Computed values

Compound  Space group  Case  Method  Result
InFe3  P63/mmc  ↑↑↓ spin order  rMS-RPBEl  magnetization M 0.52 μB/atom
Ru5MoSi4  P4/mmm  -  DFT-r2SCAN  C44 83.15 GPa; Voigt-Reuss-Hill Poisson ratio ν_VRH 0.318; longitudinal wave velocity of the polycrystalline aggregate 6.895 km s⁻¹; transverse sound velocity vt of the polycrystalline aggregate 3.560 km s⁻¹; Debye temperature (elastic) 507.6 K
Sn3PbMg4Ba2  P-4m2  -  DFT-r2SCAN  formation energy from the elements -0.56 eV per atom
zirconium germanate (ZrGeO4)  I41/a  (001) plane strained biaxially by -1.5%  PET-OMat-S (machine-learned potential)  strain-induced change in total energy 6.711 meV per atom; mean in-plane stress σ∥ (positive = tensile) -6.760 GPa